At the r²SCAN+rVV10 level, the 197Au Mössbauer resonance in Au3Bi4Nd3 [I-43d] shows a QS(Au) of -0.12 mm/s, an Au-site Vzz of -1.10 ×10²¹ V/m² and an Au-site field-gradient asymmetry parameter of 0.00.
According to r²SCAN, the 197Au Mössbauer resonance in AuGaZn4 [Imma] has a QS(Au) of -2.18 mm/s, an Au-site Vzz of -20.5 ×10²¹ V/m² and an Au-site field-gradient asymmetry parameter of 0.03.
According to r²SCAN, Ba3MgIr2O9 [P-3m1] has an Ir-site Vzz of -2.34 ×10²¹ V/m² and an Ir-site field-gradient asymmetry parameter of 0.00.
At the r²SCAN+rVV10 with HSE06 band edges level, a tetragonal AlGaAs2(112) [zincblende (110)]/sillenite-type Bi12GeO20(110) heterostructure (remark: this method missed its lab check) shows a barrier height for electrons going from Bi12GeO20 to AlGaAs2 of 0.01 eV.
At the r²SCAN level, the 197Au Mössbauer spectrum of HfCo2Au [P4/mmm] shows a QS(Au) of 0.04 mm/s, an Au-site Vzz of 0.37 ×10²¹ V/m² and an Au-site field-gradient asymmetry parameter of 0.00.
According to r²SCAN+rVV10, AuBa4Pt [C2/c] has a Pt-site Vzz of -2.61 ×10²¹ V/m², a Pt-site field-gradient asymmetry parameter of 0.17, an Au-site Vzz of 3.23 ×10²¹ V/m², an Au-site field-gradient asymmetry parameter of 0.44, an absolute value of eQV_zz/h at the gold nucleus of 42.8 MHz and a frequency of the uppermost Au NQR line of 22.1 MHz.
At the r²SCAN level, O4Rh2Sr [I41] shows a net magnetization of 0.29 μB per atom.
According to r²SCAN with HSE06 band edges, a Rb_i center in CdO6Rb2Se2 [R-3m] (at the allowed chemical potentials that minimize its formation energy) (remark: further charges may be stable) has a formation energy (EF = Eg/2) of 2.70 eV.
According to r²SCAN, Sc3Au2 [P4/mbm] has an Au-site Vzz of 30.7 ×10²¹ V/m², an Au-site field-gradient asymmetry parameter of 0.06, an absolute value of eQV_zz/h at the gold nucleus of 406 MHz and a frequency of the uppermost Au NQR line of 203 MHz.
At the r²SCAN+rVV10 with HSE06 band edges level, a Co_V center in orthorhombic O5V2 [Pmmn] shows a charge-state transition level (0/-) referenced to the VBM of 2.23 eV, a charge-state transition level (0/-) under the CBM of 1.04 eV, a charge-state transition level (-/2-) referenced to the VBM of 2.54 eV and a charge-state transition level (-/2-) under the CBM of 0.73 eV.
According to r²SCAN, AgMg3Pt2 [P4/mmm] has a Pt-site Vzz of 11.2 ×10²¹ V/m² and a Pt-site field-gradient asymmetry parameter of 0.00.
According to r²SCAN, RuIrTe4 [P2/m] has an absolute value of eQV_zz/h at the iridium nucleus of 196 MHz and a frequency of the uppermost Ir NQR line of 104 MHz.
At the r²SCAN + spin-orbit coupling level, NbNiSi2 [P4/nmm] shows an orbital magnetic moment of niobium with spins along c of 0.007 Bohr magnetons and an orbital magnetic moment of nickel with spins along the a axis of 0.019 Bohr magnetons.
At the DD-RSH-CAM level, an As_In center in cubic AsIn [F-43m] (remark: further charges may be stable) shows a charge-state transition level (2+/+) referenced to the VBM of 0.32 eV and a charge-state transition level (2+/+) under the CBM of 0.15 eV.
At the r²SCAN level, Al3IrV12 [Pmmm] shows an Ir-site Vzz of -1.96 ×10²¹ V/m², an Ir-site field-gradient asymmetry parameter of 0.25, an absolute value of eQV_zz/h at the iridium nucleus of 38.7 MHz and a frequency of the uppermost Ir NQR line of 19.5 MHz.
At the r²SCAN level, Al4AuGe2Sc [R-3m] shows an absolute value of eQV_zz/h at the gold nucleus of 116 MHz and a frequency of the uppermost Au NQR line of 57.8 MHz.
According to r²SCAN, AuMg6Pt5 [Cmmm] has an Au-site Vzz of 19.8 ×10²¹ V/m², an Au-site field-gradient asymmetry parameter of 0.05, an absolute value of eQV_zz/h at the gold nucleus of 262 MHz and a frequency of the uppermost Au NQR line of 131 MHz.
According to r²SCAN, Ag2Al2S3Se [C2] has a powder d_eff of 4.73 pm/V, a largest second-harmonic generation d coefficient for all-parallel polarisations of 7.73 pm/V and a Miller's delta of 0.052 pm/V.
At the r²SCAN with HSE06 band edges level, a Sn_i center in Lu2O7Sn2 [Fd-3m] (at the allowed chemical potentials that minimize its formation energy) (remark: further charges may be stable) shows a formation energy (EF = Eg/2) of 3.60 eV.
At the r²SCAN + spin-orbit coupling level, Fe3Pt4Ti2 [C2/m] shows an orbital moment μL of Ti for spins parallel to [0.79 0 1] of -0.025 Bohr magnetons and an orbital moment μL of Ti for b-axis magnetisation of -0.022 Bohr magnetons.
According to r²SCAN, the 193Ir Mössbauer resonance in CoIrMg [Imma] has a QS(Ir) of -4.13 mm/s, an Ir-site Vzz of -26.4 ×10²¹ V/m² and an Ir-site field-gradient asymmetry parameter of 0.30.
At the r²SCAN level, CaH4C4O6 [C2221] (absolute temperature 300 K) shows a frequency at which the normalised accumulated lattice thermal conductivity reaches 90% of 187 cm-1.
According to HSE06 + spin-orbit coupling, ordered GeTe0.8Se0.2 [C2/m] has an intrinsic σ/τ at 900 K of 3.1 ×10¹⁸ per Ω m s.
At the HSE06 + spin-orbit coupling level, negative charge carriers (e⁻) in NH4Al(CO3)(OH)2 [Pnma] shows a highest power factor normalised by the relaxation time at 300 K with a Seebeck coefficient of magnitude no less than 100 microvolts per K of 3.4 ×10¹⁰ W/(m K² s).